Computed values

## AlCdSbTe (space group R3m), hydrogen at an interstitial site (H_i)
r2SCAN+rVV10 with HSE06 band edges results
(+/-) defect level above the top of the valence band: 0.87 eV
(+/-) defect level below the bottom of the conduction band: 0.91 eV